Calculated properties

1. potassium cyanide (R3m): GGA-PBEsol hole conductivity effective mass (directional harmonic mean) 3.232 m_e